Simulation summary

When gaseous SbMe2(NiPr2)⁻ (doublet, anion of: (diisopropylamido)dimethylantimony) is calculated with ωB97X-D3(BJ) (remark: the ion is at best metastable), the Hirshfeld charge q(Sb) is 0.07 e, the Hirshfeld charge q of the least positively charged methyl ligand is -0.28 e, the Hirshfeld charge per methyl ligand (most positive value) is -0.20 e, the summed Hirshfeld atomic charges of the diisopropylamido ligand is -0.59 e, the integrated spin density on the Sb atom (Hirshfeld partitioning) is 0.58 and the lowest methyl ligand spin population (Hirshfeld) is 0.03.
When gaseous SbH2(NEt2) (name: (diethylamido)dihydridoantimony) is calculated with ωB97X-D3(BJ), the Hirshfeld charge q(Sb) is 0.26 e, the lowest Hirshfeld charge on a terminal H atom bonded to the central Sb is -0.07 e, the highest Hirshfeld (stockholder) charge on a single-atom hydrogen ligand of the antimony center is -0.06 e and the Hirshfeld charge on the NEt2 ligand is -0.13 e.